BiNdSbO₄Cl (space group I4/mmm) was studied in HSE06, where its maximum spin magnetic moment on a single atom equals 2.828 μ_B. Within LDA, Cu₂Cr₂SbS₆ (space group C2/m) (ferromagnetic alignment) is found to have a computed energy gap of 0.40 eV.